Pt2CoPdNi4Si4 [I4mm]; vdW-DF-C09; E_form: -0.6 eV atom⁻¹
B2 NiMn [Pm-3m]; HISS; density of states within about 0.4 eV of the Fermi energy: 0.116 states/eV per atom; spin polarization near E_F: 99.46 %; largest local magnetic moment (spin contribution): 4.142 μ_B
TlGeVCl6 [P312], point defect O_{i}^0, 27-atom cell; r2SCAN+rVV10; net μ_spin per cell: 4 μ_B; largest local magnetic moment (spin contribution): 1.640 μ_B
Mo5RuAgAl [Pmm2], point defect Cd_{Al}, 1 in 4; optPBE-vdW; density of states within about 0.4 eV of the Fermi energy: 0.652 states/eV per atom
Fe11Si5 [Pm-3m]; LDA; density of states within about 0.4 eV of the Fermi energy: 0.851 states/eV per atom; spin polarization near E_F: 28.62 %; largest local magnetic moment (spin contribution): 2.376 μ_B
Au3Ag7Al [P3], point defect V_{Au}^0, 33-atom cell; TM; density of states within about 0.4 eV of the Fermi energy: 0.297 states/eV per atom
CoIrSi4 [P4/mmm], point defect Au_{Ir}, 1 in 4; r2SCAN; cell length a: 3.824 angstrom; c: 5.757 angstrom; average distance from the impurity site to the 8 nearest atoms: 2.544 angstrom; relative change in volume per atom: 1.740 %
CaMg2Cu2 [C2/m]; SevenNet-l3i5 (machine-learned potential); volume per atom: 22 Å³ per atom
(10-10) Na3Sr3Sb2Bi surface [P-62m], 7.1 Å film; HSEsol+SOC; calculated E_g (direct): 0.524 eV
LaZn3Si [I4mm]; BEEF-vdW (remark: doubtful: it includes the strain energy of another functional's geometry); E_form: -0.4 eV atom⁻¹
SrPdSi3 [I4mm]; HSEsol; density of states within about 0.2 eV of the Fermi energy: 0.289 states/eV per atom
CsBeBr3 [C2/m], Te substituting for Br (5-fold site), 1 in 24; WC (remark: doubtful: it includes the strain energy of another functional's geometry); substitutional energy: 3.0 eV
diplatinum silicide [I4/mmm], point defect Sn_{Pt}, 1 in 16; WC; density of states within about 0.4 eV of the Fermi energy: 0.379 states/eV per atom
CsNaZnS2 [C2/c]; SOGGA; volume per atom: 25 Å³ per atom
InAlAsSb [R3m], point defect Zn_{In} (next to 1 As and 3 Sb), 1 in 8; HSE06 (remark: doubtful); net μ_spin per cell: 0.000 μ_B; largest local magnetic moment (spin contribution): 0.000 μ_B
BaPtZn3 [Cmc21], (010) surface, 18.0 Å film; PBEsol (remark: doubtful: the cells may differ in a second way, such as a distortion that only some of them made, so their differences needn't come from the stated change); E_surf: 0.6 J/m2
CoPt3 [P4/mmm]; LDA; density of states within about 0.2 eV of the Fermi energy: 1.198 states/eV per atom; mean Fermi velocity ⟨v_F⟩: 3.656 10⁵ m/s; spin polarization near E_F: -17.10 %; largest local magnetic moment (spin contribution): 1.913 μ_B; vs expt.: CoPt3 (Cu3Au type, Pm-3m): ordered moment = 1.64 μB (for Co, atomically ordered)
SrSnS2F [P4/nmm], (100) surface, 3.9 Å film; r2SCAN+SOC; density of states within about 0.2 eV of the Fermi energy: 0.684 states/eV per atom
HfSnS2Te2 [Cm], point defect V_{Sn}^0 (next to 2 S and 4 Te), 36-atom cell; r2SCAN+SOC (remark: doubtful: the average over energy may be far from the value at the Fermi level itself, and can even change the other way); density of states within about 0.4 eV of the Fermi energy: 0.220 states/eV per atom
BaSr2Zn3O6 [C2]; MACE-MPA-0 (machine-learned potential); polycrystalline transverse sound velocity: 2.392 km/s; Debye temperature from elastic wave velocities: 314.6 K
MgZr4Cu [P4/mmm]; EAM (force field); volume per atom: 20 Å³ per atom
In2Al5Sb7 [Imm2], point defect V_{Sb}^0 (site 1 of 4), 28-atom cell; DD-PBE0 (remark: doubtful: a missing or small moment may come from starting with too little spin, or none); calculated gap between the highest occupied and lowest unoccupied levels: 0.000 eV; net μ_spin per cell: 0.000 μ_B; largest local magnetic moment (spin contribution): 0.000 μ_B
Rb2SrSn2S4 [C2/m]; PET-OMAD-S (machine-learned potential); E_form: -1.1 eV atom⁻¹
(010) Fe2Pt2PdNi surface [Cm], 3.8 Å film; HSE06 (remark: doubtful: it includes the strain energy of another functional's geometry); E_surf: 1.9 J/m2
CaH2PbO2Br2 [Cm], point defect N_{O} (3-fold site), 1 in 8; r2SCAN; calculated largest E_g near the Fermi energy: 2.189 eV; calculated gap between the highest occupied and lowest unoccupied levels: 1.121 eV
InSbSTe2 [P1], neutral Sb-on-S antisite (6-fold site), 30-atom cell, from the pure elements; HSE06+D3(BJ) (remark: doubtful: it includes the strain energy of another functional's geometry); defect formation enthalpy ΔH_f: 1.4 eV
Sr3Ti2AlO9 [P-3m1], W substituting for Ti, 1 in 6; optPBE-vdW; density of states within about 0.4 eV of the Fermi energy: 0.265 states/eV per atom
HoAu2 [I4/mmm]; PBEsol; cell length a: 3.691 angstrom; c: 8.980 angstrom; volumetric mass density: 15.17 g/cm3; average nearest-neighbor distance: 2.991 angstrom; shortest interatomic distance d_min: 2.991 angstrom; vs expt.: a = 3.676, c = 8.934 Å (CaC2 type)
(110) TiMnAl2 surface [P4/mmm], 3.9 Å film; SOGGA; total magnetic moment per atom: 1.0 μB per atom
RhPt2Ni2Al5, (110) film, about 8 Å thick (on the ordered crystal's own axes), with Co for the outermost Pt; HSE06 (remark: doubtful); WF: 4.8 eV
ZrSb [Cmcm]; HISS; density of states within about 0.4 eV of the Fermi energy: 0.442 states/eV per atom
HfZr2S4Se2 [P-3m1], point defect S_{Se}^0, 36-atom cell, from the pure elements; HSE06+D3(BJ) (remark: doubtful: it includes the strain energy of another functional's geometry); defect formation enthalpy ΔH_f: -0.4 eV